{"formula": "orthorhombic Cs2PbSnI3Cl3", "sg": "Pmmm, No. 47", "xc": "PBE", "mean separation ⟨d⟩ between iodine and its 2 closest neighbors [Å]": 3.154}
{"formula": "orthorhombic CsKAgBiI5Br", "sg": "Imm2, No. 44", "xc": "PBEsol", "mean separation ⟨d⟩ between iodine and its 2 closest neighbors [Å]": 2.976}
{"formula": "monoclinic ordered TiCl1.5I0.5Br", "sg": "Pm, No. 6", "xc": "PBE+D3(BJ)", "mean separation ⟨d⟩ between iodine and its 2 closest neighbors [Å]": 2.767, "mean separation ⟨d⟩ between bromine and its 2 closest neighbors [Å]": 2.563}